Computed values

compound; space group; system; functional; substitution energy [eV]
cubic Sc6In2O; No. 225; In-site Cd, 1 in 8; PBEsol; 0.54